## Al2B4SbAs5 (Cm)
DFT-LDA results
density of states within about 0.4 eV of the Fermi level: 0.137 states/eV per atom

## ordered Ir2Si0.5Ge0.5 (Pmn21, #31), shear strain of +3.6% between the [100] and [001] directions
r2SCAN meta-GGA results
density of states within about 0.4 eV of the Fermi level: 0.480 states/eV per atom
energy relative to the unstrained cell: 6.126 meV/atom
shear stress: 3.914 GPa

## NpNi2Si2 (I4/mmm, #139)
HISS results
density of states within about 0.4 eV of the Fermi level: 0.450 states/eV per atom
largest spin moment on one atom: 3.021 μB

## La3Rh2ZnGa2 (Amm2, #38)
HSE06 hybrid DFT results
density of states within about 0.4 eV of the Fermi level: 0.594 states/eV per atom